Calculated properties

InGaZnO4 with an amorphous structure, O atom (bonded to 1 In, 1 Ga and 1 Zn; to 1 In, 1 Ga and 2 Zn without the defect; 2.98 Å from the defect) at an O vacancy (charge +2; the missing O was bonded to 1 In, 1 Ga and 1 Zn; nearest metals In at 2.1 Å, Zn at 2.2 Å, Ga at 2.4 Å, Zn at 2.9 Å and Zn at 3.0 Å) / HSE06 on r2SCAN geometries (remark: such values missed their lab check; a learned potential made the glass) / C_Q (e²qQ/h) of ¹⁷O 5.27 MHz
a-InGaZnO (In:Ga:Zn = 1:3:2), O atom (bonded to 2 Ga and 1 Zn; 2.97 Å from the defect) at an O vacancy (charge 0; the missing O was bonded to 3 Ga; nearest metals Ga at 1.4 Å, Ga at 1.7 Å, Ga at 1.9 Å, Zn at 3.5 Å and Zn at 3.5 Å) / DFT-r2SCAN (remark: such values missed their lab check; a learned potential made the glass) / C_Q (e²qQ/h) of ¹⁷O 5.10 MHz / quadrupolar asymmetry 0.78
a-InGaZnO (In:Ga:Zn = 2:1:1), O atom (bonded to 2 In and 1 Zn; 3.25 Å from the defect) at an O vacancy holding one H (charge -1; as H on metal; the missing O was bonded to 2 In and 1 Ga; nearest metals In at 1.9 Å, Ga at 2.1 Å, In at 2.3 Å, Zn at 2.7 Å and Zn at 3.2 Å) / LAK on r2SCAN geometries (remark: such values missed their lab check; a learned potential made the glass; it may ionize in a larger cell; metals trap two of the electrons, and in HSE06 such forms are almost never as stable as charge +1) / C_Q (e²qQ/h) of ¹⁷O -4.89 MHz
amorphous In-Ga-Zn oxide (In:Ga:Zn = 1:3:6), O atom (bonded to 2 Ga; 3.35 Å from the defect) at interstitial H (charge -1; as H on metal; nearest metals Ga at 1.6 Å, In at 2.4 Å, Zn at 2.9 Å, Ga at 2.9 Å and Ga at 3.0 Å) / LAK on r2SCAN geometries (remark: such values missed their lab check; a learned potential made the glass; usually not the lowest form at this charge; the sign means little, as η is near 1) / C_Q (e²qQ/h) of ¹⁷O 4.77 MHz
a-InGaZnO (In:Ga:Zn = 1:1:2), O atom (bonded to 3 In; 3.34 Å from the defect) at an O vacancy (charge 0; the missing O was bonded to 1 In, 1 Ga and 2 Zn; nearest metals Zn at 1.6 Å, Zn at 1.7 Å, In at 2.1 Å, Ga at 2.9 Å and Ga at 3.7 Å) / DFT-r2SCAN (remark: such values missed their lab check; a learned potential made the glass; includes a lasting rearrangement of the glass) / C_Q (e²qQ/h) of ¹⁷O 3.35 MHz / quadrupolar asymmetry 0.25
a-InGaZnO (In:Ga:Zn = 4:1:1), O atom (bonded to 2 In and 1 Ga; to 2 In, 1 Ga and 1 Zn without the defect; 2.81 Å from the defect) at an O vacancy holding two H (charge +2; as one H on metal and a hydroxyl; the missing O was bonded to 2 In, 1 Ga and 1 Zn; nearest metals In at 1.6 Å, Ga at 2.4 Å, In at 2.5 Å, Zn at 2.8 Å and In at 3.7 Å) / DFT-r2SCAN (remark: such values missed their lab check; a learned potential made the glass) / C_Q (e²qQ/h) of ¹⁷O 4.85 MHz / quadrupolar asymmetry 0.63
amorphous In-Ga-Zn oxide (In:Ga:Zn = 2:1:2), O atom (bonded to 2 Ga and 1 Zn; 3.91 Å from the defect) at interstitial H (charge -1; as H on metal; nearest metals Ga at 1.6 Å, Ga at 2.1 Å, Zn at 2.9 Å, Ga at 3.2 Å and Ga at 3.2 Å) / LAK on r2SCAN geometries (remark: such values missed their lab check; a learned potential made the glass; usually not the lowest form at this charge; the sign means little, as η is near 1) / C_Q (e²qQ/h) of ¹⁷O 2.32 MHz
amorphous GaZnO_x (Ga/Zn = 2/1), O atom (bonded to 2 Ga and 1 Zn; 3.90 Å from the defect) at interstitial H (charge -1; as a hydroxyl; nearest metals Zn at 2.4 Å, Zn at 2.5 Å, Zn at 2.6 Å, Zn at 2.8 Å and Ga at 2.8 Å) / HSE06 on r2SCAN geometries (remark: such values missed their lab check; a learned potential made the glass; metals trap two of the electrons, and in HSE06 such forms are almost never as stable as charge +1; includes a lasting rearrangement of the glass) / C_Q (e²qQ/h) of ¹⁷O 5.21 MHz
amorphous In-Ga-Zn oxide (In:Ga:Zn = 1:1:4), O atom (bonded to 1 Ga and 3 Zn; 3.74 Å from the defect) at interstitial H (charge +1; as a hydroxyl; nearest metals Zn at 2.3 Å, Zn at 2.5 Å, Zn at 2.5 Å, In at 2.6 Å and Ga at 2.7 Å) / DFT-r2SCAN (remark: such values missed their lab check; a learned potential made the glass) / C_Q (e²qQ/h) of ¹⁷O 2.21 MHz / quadrupolar asymmetry 0.47
amorphous InZnO_x (In/Zn = 1/1), O atom (bonded to 2 In and 2 Zn; 2.84 Å from the defect) at interstitial H (charge -1; as H on metal; nearest metals In at 1.8 Å, Zn at 2.3 Å, Zn at 2.6 Å, Zn at 2.7 Å and In at 3.2 Å) / LAK on r2SCAN geometries (remark: such values missed their lab check; a learned potential made the glass; usually not the lowest form at this charge) / C_Q (e²qQ/h) of ¹⁷O -2.38 MHz
In2O3 with an amorphous structure, O atom (bonded to 4 In at 2.19 to 2.40 Å), defect-free, quenched sample 2 / DFT-r2SCAN (remark: such values missed their lab check; a learned potential made the glass) / C_Q (e²qQ/h) of ¹⁷O 2.47 MHz / quadrupolar asymmetry 0.31
a-InGaZnO (In:Ga:Zn = 1:2:1), O atom (bonded to 2 Ga and 1 Zn; 3.55 Å from the defect) at an O vacancy (charge +2; the missing O was bonded to 1 In and 2 Ga; nearest metals Ga at 2.0 Å, In at 2.4 Å, Ga at 2.6 Å, Zn at 2.6 Å and In at 3.2 Å) / LAK on r2SCAN geometries (remark: such values missed their lab check; a learned potential made the glass; includes a lasting rearrangement of the glass) / C_Q (e²qQ/h) of ¹⁷O 4.90 MHz
amorphous InZnO_x (In/Zn = 1/3), O atom (bonded to 4 Zn; 2.80 Å from the defect) at an O vacancy (charge 0; the missing O was bonded to 1 In and 3 Zn; nearest metals Zn at 1.7 Å, In at 1.9 Å, Zn at 2.1 Å, Zn at 2.4 Å and Zn at 3.2 Å) / HSE06 on r2SCAN geometries (remark: such values missed their lab check; a learned potential made the glass; it may ionize in a larger cell) / C_Q (e²qQ/h) of ¹⁷O -3.89 MHz
a-InGaZnO (In:Ga:Zn = 4:2:3), O atom (neighbours Zn at 1.96 Å (which has 4 O), Ga at 2.02 Å (3 O), Zn at 2.06 Å (4 O), In at 2.09 Å (6 O); 3.17 Å from the defect) at an O vacancy holding one H (charge -1; as H on metal; the missing O was bonded to 1 In, 1 Ga and 1 Zn; nearest metals Ga at 1.4 Å, In at 1.8 Å, Zn at 2.2 Å, In at 3.2 Å and Zn at 3.3 Å) / HSE06 on r2SCAN geometries (remark: such values missed their lab check; a learned potential made the glass; it may ionize in a larger cell; metals trap two of the electrons, and in HSE06 such forms are almost never as stable as charge +1) / C_Q (e²qQ/h) of ¹⁷O 2.07 MHz / quadrupolar asymmetry 0.79
a-InGaZnO (In:Ga:Zn = 3:2:1), O atom (bonded to 1 In and 2 Ga; 3.53 Å from the defect) at an O vacancy (charge +2; the missing O was bonded to 2 In, 1 Ga and 1 Zn; nearest metals Zn at 2.5 Å, In at 2.8 Å, Ga at 2.8 Å, In at 3.3 Å and In at 3.5 Å) / LAK on r2SCAN geometries (remark: such values missed their lab check; a learned potential made the glass; includes a lasting rearrangement of the glass) / C_Q (e²qQ/h) of ¹⁷O 4.86 MHz
amorphous InGaO_x (In/Ga = 1/5), O atom (bonded to 1 In and 2 Ga; 2.65 Å from the defect) at interstitial H (charge -1; as a hydroxyl; nearest metals Ga at 2.5 Å, In at 2.6 Å, Ga at 2.7 Å, Ga at 3.0 Å and Ga at 3.1 Å) / LAK on r2SCAN geometries (remark: such values missed their lab check; a learned potential made the glass; metals trap two of the electrons, and in HSE06 such forms are almost never as stable as charge +1) / C_Q (e²qQ/h) of ¹⁷O 5.63 MHz
a-InGaZnO (In:Ga:Zn = 3:1:1), O atom (bonded to 2 Ga and 1 Zn at 1.82 to 1.91 Å), defect-free, quenched sample 3 / LAK on r2SCAN geometries (remark: such values missed their lab check; a learned potential made the glass) / C_Q (e²qQ/h) of ¹⁷O 4.25 MHz
a-InGaZnO (In:Ga:Zn = 2:3:1), O atom (bonded to 1 In, 2 Ga and 1 Zn; to 1 In and 2 Ga without the defect; 2.78 Å from the defect) at an O vacancy (charge +2; the missing O was bonded to 2 In, 1 Ga and 1 Zn; nearest metals Ga at 1.7 Å, Zn at 2.1 Å, In at 2.4 Å, In at 2.5 Å and In at 3.5 Å) / DFT-r2SCAN (remark: such values missed their lab check; a learned potential made the glass; includes a lasting rearrangement of the glass) / C_Q (e²qQ/h) of ¹⁷O 2.32 MHz / quadrupolar asymmetry 0.84
a-InGaZnO (In:Ga:Zn = 2:2:1), O atom (bonded to 1 In, 2 Ga and 1 Zn; to 1 In and 2 Ga without the defect; 3.43 Å from the defect) at interstitial H (charge -1; as H on metal; nearest metals Ga at 1.6 Å, In at 2.7 Å, Zn at 2.8 Å, In at 3.1 Å and Ga at 3.5 Å) / DFT-r2SCAN (remark: such values missed their lab check; a learned potential made the glass; usually not the lowest form at this charge; includes a lasting rearrangement of the glass) / C_Q (e²qQ/h) of ¹⁷O 3.07 MHz / quadrupolar asymmetry 0.30
a-InGaZnO (In:Ga:Zn = 5:1:3), O atom (neighbours Ga at 1.90 Å (which has 5 O), Zn at 2.16 Å (4 O), In at 2.16 Å (5 O), Zn at 2.17 Å (5 O); 2.49 Å from the defect) at an O vacancy (charge +2; the missing O was bonded to 3 In and 1 Ga; nearest metals In at 2.3 Å, In at 2.3 Å, Ga at 2.5 Å, In at 2.6 Å and In at 3.4 Å) / DFT-r2SCAN (remark: such values missed their lab check; a learned potential made the glass) / C_Q (e²qQ/h) of ¹⁷O 3.78 MHz / quadrupolar asymmetry 0.73
a-InGaZnO (In:Ga:Zn = 3:1:2), O atom (bonded to 2 In and 1 Ga; 2.58 Å from the defect) at an O vacancy holding two H (charge 0; as two H on metals; the missing O was bonded to 2 In, 1 Ga and 1 Zn; nearest metals In at 2.1 Å, In at 2.1 Å, Ga at 2.3 Å, Zn at 2.8 Å and Ga at 3.3 Å) / LAK on r2SCAN geometries (remark: such values missed their lab check; a learned potential made the glass; includes a lasting rearrangement of the glass) / C_Q (e²qQ/h) of ¹⁷O 5.10 MHz
a-InGaZnO (In:Ga:Zn = 5:1:6), O atom (bonded to 2 In and 1 Zn; 3.88 Å from the defect) at interstitial H (charge -1; as a hydroxyl; nearest metals Zn at 2.3 Å, Zn at 2.3 Å, Zn at 2.5 Å, In at 2.6 Å and Ga at 2.7 Å) / HSE06 on r2SCAN geometries (remark: such values missed their lab check; a learned potential made the glass; it may ionize in a larger cell; metals trap two of the electrons, and in HSE06 such forms are almost never as stable as charge +1; includes a lasting rearrangement of the glass) / C_Q (e²qQ/h) of ¹⁷O 4.34 MHz